DFT results

When Mn<sub>4</sub>SiTe<sub>2</sub> in No. 129 is calculated with r2SCAN+rVV10, the cell volume per atom is 23 Å³ per atom.